| crystal | symmetry | system | method | work function φ [eV] |
|---|---|---|---|---|
| trigonal Pd2AuCuSn4 | P-3m1, trigonal | (11-20) surface plane, thickness t = 10.3 Å | HSE06 | 4.6 |